{"formula": "ZrPtSi", "sg": "F-43m", "case": "(1 1 0)-oriented surface, 10.7 Å slab", "xc": "DFT-PBE", "electron affinity [eV]": 3.71}
{"formula": "Pd2InSb", "sg": "Pmn21", "case": "(100) surface, 7.9 Å film", "xc": "PET-OMat-S (machine-learned potential)", "surface energy [J/m2]": 0.77}
{"formula": "Sr2PbO4-type Cd2SnO4", "case": "(0 1 0)-oriented surface, 5.0 Å slab", "xc": "DFT-PBEsol", "electron affinity [eV]": 4.77}
{"formula": "ZnSe", "case": "(110) slab, thickness ~10 Å, S replacing the outermost Se atoms", "xc": "HSE06@PBE", "calculated band gap [eV]": 2.83}
{"formula": "wurtzite BP", "sg": "P63mc", "case": "(11-20) surface, 14.4 Å film", "xc": "PET-OMat-S (machine-learned potential)", "surface energy [J/m2]": 1.69}
{"formula": "YAl2", "sg": "Fd-3m", "case": "La-for-Y substitution, on 1 of 8 sublattice sites", "xc": "DFT-PBE", "substitution energy [eV]": 0.31}
{"formula": "Mg2PCl", "sg": "P-6m2", "case": "S-for-Cl substitution, on 1 of 8 sublattice sites", "xc": "DFT-PBEsol", "lattice constant a [Å]": 4.459, "lattice constant c [Å]": 5.212, "mean distance from the doped site to its 5 nearest neighbours [Å]": 2.475, "change in volume per atom [%]": -0.012}
{"formula": "tetragonal BaNi2As2", "sg": "I4/mmm", "case": "(1 0 1)-oriented surface, 11.5 Å slab", "xc": "PET-OMat-S (machine-learned potential)", "surface energy [J/m2]": 0.51}
{"formula": "TlZn", "sg": "Amm2", "xc": "DFT-PBEsol", "density [g/cm³]": 9.945, "mean distance to the nearest neighbour [Å]": 2.909, "mean distance from Tl to its 12 nearest neighbours [Å]": 3.217, "mean distance from Zn to its 12 nearest neighbours [Å]": 3.217}
{"formula": "ordered AlP0.5As0.25Sb0.25", "sg": "Cm", "case": "(0 1 0)-oriented surface, 6.1 Å slab", "xc": "PET-OMat-S (machine-learned potential)", "surface energy [J/m2]": 0.70}
{"formula": "Sn2ZnO3", "sg": "P21/m", "case": "2D slab, 1 monolayer", "xc": "PBE+D3(BJ)", "ionization energy [eV]": 5.21}
{"formula": "Al4B4N4AsP3", "sg": "P-6m2", "xc": "PBE+D3(BJ)", "energy of formation [eV/atom]": -0.38}
{"formula": "LiInO2", "sg": "I41/amd", "xc": "DFT (r2SCAN)", "energy of formation [eV/atom]": -1.95}
{"formula": "ordered Si0.5Sn0.25Ge0.25", "sg": "P-4m2", "xc": "GFN1-xTB (tight binding)", "volume [Å³/atom]": 24.9}
{"formula": "ZnCu2O3", "sg": "Pmmn", "xc": "MACE-MPA-0 (machine-learned potential)", "volume [Å³/atom]": 10.8}
{"formula": "TaMoSSe3", "sg": "P3m1", "xc": "r2SCAN+D3(BJ)", "remark": "doubtful", "density of states within about 0.4 eV of the Fermi level [states/eV per atom]": 0.352}
{"formula": "Sn3SeS5", "sg": "R3", "case": "2D slab, 1 monolayer", "xc": "PBE+D3(BJ)", "energy of formation [eV/atom]": -0.44}
{"formula": "anatase HfO2", "case": "(1 0 0)-oriented surface, 4.0 Å slab", "xc": "PBE0@PBE", "electron affinity [eV]": 2.00, "experimental value": "HfO2 (phase not stated): electron affinity = 2.7 eV"}
{"formula": "Sn2GeSb6Te12", "case": "2D slab", "xc": "HSE06@PBE", "electron affinity [eV]": 4.12}
{"formula": "ordered Ge0.5Si2.5N4", "sg": "Pm", "case": "neutral vacancy on the N sublattice (site 8 of 8), 28-atom supercell, referenced to the pure elements", "xc": "DFT-PBE", "remark": "doubtful: it includes the strain energy of another functional's geometry", "defect formation energy [eV]": 5.39}
{"formula": "ε-Ti2N", "sg": "P42/mnm", "case": "neutral O interstitial defect, 24-atom simulation cell", "xc": "DFT-PBE", "largest shift of a host atom [Å]": 0.209}
{"formula": "Li2Zn", "sg": "R3m", "case": "(11-20) surface, 5.7 Å film", "xc": "DFT-PBE", "surface energy [J/m2]": 0.49}
{"formula": "CoNiI4", "sg": "C2/m", "case": "sheet, 2 layers", "xc": "rev-vdW-DF2", "calculated band gap [eV]": 0.00}
{"formula": "ordered Hf0.5Ti0.5O2", "sg": "C2", "case": "(1 0 0)-oriented surface, 4.9 Å slab", "xc": "DFT-PBE", "ionization energy [eV]": 8.06}
{"formula": "TaWS4", "sg": "Cm", "case": "2D slab, 1 monolayer", "xc": "PBE+D3(BJ)", "ionization energy [eV]": 5.74}
{"formula": "GeSb2S4", "sg": "R3m", "case": "Pb-for-Sb substitution (site 1 of 2), on 1 of 8 sublattice sites", "xc": "DFT (LDA)", "substitution energy [eV]": -0.52}
{"formula": "AlBN2", "sg": "P3m1", "case": "(11-20)-oriented surface, 7.1 Å slab", "xc": "HSE06@PBE", "calculated smallest direct gap [eV]": 3.632}
{"formula": "wurtzite HgTe", "sg": "P63mc", "case": "(11-20) surface, 11.5 Å film", "xc": "r2SCAN+rVV10", "electron affinity [eV]": 4.29, "experimental value": "HgTe (F-43m): electron affinity = 5.5 eV"}
{"formula": "NiCdSn2", "sg": "P-3m1", "case": "(10-10)-oriented surface, 7.3 Å slab", "xc": "DFT-PBEsol", "work function [eV]": 4.24}
{"formula": "ordered Hf0.5Zr0.5", "sg": "P-6m2", "case": "(11-20)-oriented surface, 7.9 Å slab", "xc": "PW91", "remark": "doubtful: it includes the strain energy of another functional's geometry", "surface energy [J/m2]": 1.76}
{"formula": "MgAgSb", "sg": "I-4m2", "case": "Te-for-Sb substitution, (001)-oriented, in-plane biaxial strain of +1.2%, 1 of 8 sites doped", "xc": "DFT-PBEsol", "substitution energy [eV]": 0.13}
{"formula": "HfZrN2", "sg": "I41/amd", "xc": "PET-OMAD-S (machine-learned potential)", "volume [Å³/atom]": 11.6}